First-principles data

compound & system & method & remark & result \\
\hline
amorphous multicomponent oxide with In, Ga and Zn cations in a mole ratio of 1:1:2 & In atom (neighbours O at 2.06, 2.09 and 2.09 Å; nearest metal Zn at 3.05 Å; 1.82 Å from the defect) with the most spin in its sphere at an O vacancy (charge +1; the missing O was bonded to 1 In, 1 Ga and 2 Zn; nearest metals In at 1.8 Å, Zn at 2.4 Å, Zn at 2.4 Å, Ga at 2.7 Å and Zn at 3.4 Å) & r2SCAN & a learned potential made the glass; this form is never the stable one in HSE06 & net s spin on the atom (in its PAW sphere) 0.146 electrons; net p spin on the atom (in its PAW sphere) 0.109 electrons; net d spin on the atom (in its PAW sphere) -0.003 electrons \\
InGaZnO4 in a low-density amorphous state at 5.24 g/cm³ & Ga atom (neighbours O at 1.80, 1.85, 1.88 and 1.97 Å; nearest metal Zn at 2.94 Å; 4.08 Å from the defect) at an O vacancy (charge +1; the missing O was bonded to 2 In, 1 Ga and 1 Zn; nearest metals Ga at 1.8 Å, Zn at 2.3 Å, In at 2.4 Å, In at 3.1 Å and Ga at 3.7 Å) & LAK on r2SCAN geometries & a learned potential made the glass; this form is never the stable one in HSE06 & net s spin on the atom (in its PAW sphere) 0.004 electrons; net p spin on the atom (in its PAW sphere) 0.005 electrons; net d spin on the atom (in its PAW sphere) 0.002 electrons \\
amorphous gallium-zinc oxide (5:1 Ga:Zn) & Ga atom (neighbours O at 1.82, 1.83, 1.87 and 1.88 Å; nearest metal Ga at 2.97 Å; 4.37 Å from the defect) at an O vacancy (charge +1; the missing O was bonded to 3 Ga; nearest metals Ga at 1.8 Å, Ga at 1.9 Å, Ga at 2.9 Å, Zn at 3.7 Å and Ga at 3.7 Å) & LAK on r2SCAN geometries & a learned potential made the glass; this form is never the stable one in HSE06 & net s spin on the atom (in its PAW sphere) 0.003 electrons; net p spin on the atom (in its PAW sphere) 0.003 electrons; net d spin on the atom (in its PAW sphere) 0.001 electrons \\
amorphous multicomponent oxide with In, Ga and Zn cations in a mole ratio of 2:1:3 & H atom (neighbours Zn at 1.61 Å (which has 3 O), Zn at 1.74 Å (4 O), Zn at 1.88 Å (4 O); nearest O at 2.17 and 2.47 Å) at interstitial H (charge 0; as H on metal; nearest metals Zn at 1.6 Å, Zn at 1.7 Å, Zn at 1.9 Å, Zn at 3.2 Å and Zn at 3.2 Å) & LAK on r2SCAN geometries & a learned potential made the glass; the structure isn't a minimum in HSE06; this form is never the stable one in HSE06 & net s spin on the atom (in its PAW sphere) 0.110 electrons \\
amorphous In-Zn oxide (In:Zn = 2:1) & In atom (neighbours O at 2.10, 2.11, 2.21, 2.25 and 2.35 Å; nearest metal Zn at 3.09 Å; 2.03 Å from the defect) at an O vacancy holding one H (charge 0; as H on metal; the missing O was bonded to 3 In; nearest metals In at 2.0 Å, In at 2.0 Å, In at 2.7 Å, In at 3.4 Å and In at 3.5 Å) & LAK on r2SCAN geometries & a learned potential made the glass; it may ionize in a larger cell; this form is never the stable one in HSE06 & net s spin on the atom (in its PAW sphere) 0.023 electrons; net p spin on the atom (in its PAW sphere) 0.021 electrons; net d spin on the atom (in its PAW sphere) 0.007 electrons \\
amorphous In-Zn oxide (In:Zn = 1:2) & Zn atom (neighbours O at 2.00, 2.01, 2.08, 2.21 and 2.35 Å; H at 1.81 Å; nearest metal Zn at 3.01 Å; 1.81 Å from the defect) at interstitial H (charge 0; as H on metal; nearest metals Zn at 1.8 Å, Zn at 1.8 Å, Zn at 1.9 Å, Zn at 2.8 Å and In at 3.2 Å) & LAK on r2SCAN geometries & a learned potential made the glass; this form is never the stable one in HSE06 & net s spin on the atom (in its PAW sphere) -0.004 electrons; net p spin on the atom (in its PAW sphere) 0.001 electrons; net d spin on the atom (in its PAW sphere) 0.054 electrons \\
amorphous indium-zinc oxide (1:1 In:Zn) & In atom (neighbours O at 2.01, 2.07, 2.11 and 2.14 Å; nearest metal In at 3.14 Å; 2.53 Å from the defect) at an O vacancy (charge +1; the missing O was bonded to 3 In and 1 Zn; nearest metals In at 2.1 Å, In at 2.5 Å, Zn at 2.6 Å, In at 2.9 Å and Zn at 3.4 Å) & HSE06 on r2SCAN geometries & a learned potential made the glass; it may ionize in a larger cell; this form is never the stable one in HSE06 & net s spin on the atom (in its PAW sphere) 0.010 electrons; net p spin on the atom (in its PAW sphere) 0.007 electrons; net d spin on the atom (in its PAW sphere) 0.005 electrons \\
amorphous In-Ga oxide (In:Ga = 1:1) & In atom (neighbours O at 2.08, 2.08, 2.10, 2.10 and 2.19 Å; nearest metal Ga at 2.93 Å; 4.74 Å from the defect) at an O vacancy (charge +1; the missing O was bonded to 1 In and 2 Ga; nearest metals Ga at 1.7 Å, In at 1.9 Å, Ga at 2.6 Å, Ga at 3.3 Å and In at 3.4 Å) & HSE06 on r2SCAN geometries & a learned potential made the glass; this form is never the stable one in HSE06 & net s spin on the atom (in its PAW sphere) 0.002 electrons; net p spin on the atom (in its PAW sphere) 0.002 electrons; net d spin on the atom (in its PAW sphere) 0.001 electrons \\
amorphous multicomponent oxide with In, Ga and Zn cations in a mole ratio of 3:1:1 & In atom (neighbours O at 2.11, 2.16, 2.17, 2.17, 2.22 and 2.35 Å; nearest metal Zn at 2.95 Å; 3.39 Å from the defect) at an O vacancy holding one H (charge 0; as H on metal; the missing O was bonded to 3 In and 1 Ga; nearest metals Ga at 1.6 Å, In at 2.3 Å, In at 2.5 Å, In at 3.6 Å and Ga at 3.8 Å) & HSE06 on r2SCAN geometries & a learned potential made the glass; it may ionize in a larger cell; this form is never the stable one in HSE06 & net s spin on the atom (in its PAW sphere) 0.004 electrons; net p spin on the atom (in its PAW sphere) 0.004 electrons; net d spin on the atom (in its PAW sphere) 0.002 electrons \\
amorphous gallium-zinc oxide (2:1 Ga:Zn) & O atom (neighbours Ga at 1.96 Å (which has 4 O), Ga at 2.00 Å (3 O), Ga at 2.11 Å (4 O), Ga at 2.14 Å (5 O); 3.16 Å from the defect) at an O vacancy holding one H (charge 0; as H on metal; the missing O was bonded to 2 Ga and 2 Zn; nearest metals Zn at 1.7 Å, Ga at 2.1 Å, Zn at 2.4 Å, Ga at 2.5 Å and Ga at 3.5 Å) & r2SCAN & a learned potential made the glass; this form is never the stable one in HSE06 & net s spin on the atom (in its PAW sphere) 0.016 electrons; net p spin on the atom (in its PAW sphere) 0.081 electrons \\
amorphous multicomponent oxide with In, Ga and Zn cations in a mole ratio of 2:1:1 & Ga atom (neighbours O at 1.82, 1.83, 1.88 and 2.10 Å; H at 1.74 Å; nearest metal Ga at 2.98 Å; 1.74 Å from the defect) at an O vacancy holding two H (charge +1; as two H on metals; the missing O was bonded to 1 In, 1 Ga and 2 Zn; nearest metals In at 1.8 Å, Zn at 2.2 Å, Zn at 2.2 Å, Ga at 2.3 Å and Zn at 3.5 Å) & r2SCAN & a learned potential made the glass; the structure isn't a minimum in HSE06; this form is never the stable one in HSE06 & net s spin on the atom (in its PAW sphere) -0.003 electrons; net p spin on the atom (in its PAW sphere) 0.009 electrons; net d spin on the atom (in its PAW sphere) 0.015 electrons \\
amorphous Ga2O3 & Ga atom (neighbours O at 1.86, 1.88, 1.88 and 1.90 Å; nearest metal Ga at 2.89 Å; 4.12 Å from the defect) at an O vacancy holding one H (charge 0; as H on metal; the missing O was bonded to 2 Ga; nearest metals Ga at 1.2 Å, Ga at 2.2 Å, Ga at 3.2 Å, Ga at 3.5 Å and Ga at 3.5 Å) & HSE06 on r2SCAN geometries & a learned potential made the glass; this form is never the stable one in HSE06 & net s spin on the atom (in its PAW sphere) 0.004 electrons; net p spin on the atom (in its PAW sphere) 0.004 electrons; net d spin on the atom (in its PAW sphere) 0.000 electrons \\